Computed values

Calculations on Bi4 In1 Sr2 in I4/mmm with r²SCAN+rVV10 yield an average Sr Bader charge of 1.36 e, an average In Bader charge of -0.11 e and an average Bi Bader charge of -0.65 e.
Calculations on F4 Pd1 in Cmce with r²SCAN+rVV10 yield an average Pd Bader charge of 1.90 e and an average F Bader charge of -0.47 e.
Calculations on Zr4Rh5Ir in C2/m with r²SCAN yield an average Zr Bader charge of 1.69 e, an average Rh Bader charge of -1.06 e and an average Ir Bader charge of -1.42 e.
With r²SCAN, we obtain for FeRhIr3B3 in Pmmm an average Fe Bader charge of 0.69 e, an average Rh Bader charge of -0.38 e, an average Ir Bader charge of -0.35 e and an average B Bader charge of 0.25 e.
With r²SCAN, we obtain for B2 Cu1 Ir5 Mg2 in P4/mbm an average Mg Bader charge of 1.66 e, an average Ir Bader charge of -0.78 e, an average Cu Bader charge of 0.20 e and an average B Bader charge of 0.18 e.
Calculations on Rh2 Si1 V1 in Cmcm with r²SCAN yield an average Rh Bader charge of -0.88 e, an average V Bader charge of 1.18 e and an average Si Bader charge of 0.57 e.
With r²SCAN, we obtain for Pd2 Y3 in R3̄ an average Y Bader charge of 1.41 e and an average Pd Bader charge of -2.09 e.
With r²SCAN, we obtain for Ag1 Al3 La3 Sn2 in P6̄2m an average La Bader charge of 1.34 e, an average Ag Bader charge of -1.36 e, an average Al Bader charge of 0.10 e and an average Sn Bader charge of -1.48 e.
With r²SCAN, we obtain for La6Co13Sb in I4/mcm an average La Bader charge of 1.05 e, an average Co Bader charge of -0.34 e and an average Sb Bader charge of -1.88 e.
With r²SCAN, we obtain for P3 S1 Sc8 Se4 in R3̄m an average Sc Bader charge of 1.65 e, an average P Bader charge of -1.97 e, an average Se Bader charge of -1.43 e and an average S Bader charge of -1.60 e.
With r²SCAN+U, we obtain for Cu1 O4 Ru1 in Pnc2 an average Cu Bader charge of 1.35 e, an average Ru Bader charge of 2.20 e and an average O Bader charge of -0.89 e.
With r²SCAN+rVV10, we obtain for As1 Br6 Cs3 in P2₁/c an average Cs Bader charge of 0.85 e, an average As Bader charge of 1.09 e and an average Br Bader charge of -0.61 e.
With r²SCAN, we obtain for La2IrCu2 in C2/m an average La Bader charge of 1.39 e, an average Ir Bader charge of -1.51 e and an average Cu Bader charge of -0.63 e.
With r²SCAN+rVV10, we obtain for Ba3 P2 S8 in R3̄m an average Ba Bader charge of 1.54 e, an average P Bader charge of 1.77 e and an average S Bader charge of -1.02 e.
With r²SCAN+U, we obtain for K2BaMnV2O8 in P-3m1 an average K Bader charge of 0.84 e, an average Ba Bader charge of 1.67 e, an average Mn Bader charge of 1.61 e, an average V Bader charge of 2.23 e and an average O Bader charge of -1.18 e.
With r²SCAN, we obtain for Ba2AuZn2 in C2/m an average Ba Bader charge of 1.15 e, an average Au Bader charge of -1.23 e and an average Zn Bader charge of -0.53 e.
Calculations on C₁₂H₁₆O₂ in P1̄ with r²SCAN+rVV10 yield an average C Bader charge of 0.16 e, an average H Bader charge of 0.03 e and an average O Bader charge of -1.22 e.
With r²SCAN, we obtain for C1 Eu2 Ge1 Ir2 in Immm an average Eu Bader charge of 1.42 e, an average Ir Bader charge of -0.89 e, an average Ge Bader charge of -0.02 e and an average C Bader charge of -1.02 e.
With r²SCAN, we obtain for RuIr2 in Immm an average Ru Bader charge of 0.31 e and an average Ir Bader charge of -0.16 e.
Calculations on C10H14NO5P in P21 with r²SCAN+rVV10 yield an average C Bader charge of 0.21 e, an average H Bader charge of 0.17 e, an average P Bader charge of 3.62 e, an average O Bader charge of -1.38 e and an average N Bader charge of -1.31 e.
Calculations on Li4HoEr3S8 in R-3m with r²SCAN yield an average Li Bader charge of 0.91 e, an average Ho Bader charge of 1.95 e, an average Er Bader charge of 1.96 e and an average S Bader charge of -1.43 e.
With r²SCAN, we obtain for Sc1 Zn1 Zr4 in C2/c an average Sc Bader charge of 1.15 e, an average Zr Bader charge of 0.10 e and an average Zn Bader charge of -1.53 e.
With r²SCAN, we obtain for Sc3Rh2Ga9 in Immm an average Sc Bader charge of 1.53 e, an average Rh Bader charge of -0.99 e and an average Ga Bader charge of -0.29 e.
With r²SCAN, we obtain for Y2Cr2C3 in C2/m an average Y Bader charge of 1.69 e, an average Cr Bader charge of 0.99 e and an average C Bader charge of -1.79 e.
With r²SCAN+U, we obtain for Li1 Mo2 O11 P2 in P2₁/m an average Li Bader charge of 0.92 e, an average Mo Bader charge of 2.84 e, an average P Bader charge of 3.90 e and an average O Bader charge of -1.31 e.
With r²SCAN, we obtain for Au1 F5 Zn1 in P1̄ an average Zn Bader charge of 1.57 e, an average Au Bader charge of 1.57 e and an average F Bader charge of -0.63 e.
With r²SCAN+rVV10, we obtain for C₃₀H₂₄N₆ in P1̄ an average C Bader charge of 0.20 e, an average H Bader charge of 0.06 e and an average N Bader charge of -1.26 e.
Calculations on Cu1 Pd1 Te2 in C2/m with r²SCAN yield an average Cu Bader charge of 0.27 e, an average Pd Bader charge of -0.15 e and an average Te Bader charge of -0.06 e.
With r²SCAN, we obtain for Mg2Zn in P-62m an average Mg Bader charge of 1.41 e and an average Zn Bader charge of -2.81 e.
With r²SCAN, we obtain for Au3 Mo1 Pd12 in P4/mmm an average Mo Bader charge of 1.11 e, an average Pd Bader charge of -0.05 e and an average Au Bader charge of -0.18 e.
Calculations on Cr1 In1 S3 in P2₁/m with r²SCAN+rVV10 yield an average In Bader charge of 1.37 e, an average Cr Bader charge of 1.41 e and an average S Bader charge of -0.93 e.
With r²SCAN, we obtain for Ca8 Ga2 Pd1 in C2/m an average Ca Bader charge of 1.17 e, an average Pd Bader charge of -3.37 e and an average Ga Bader charge of -2.98 e.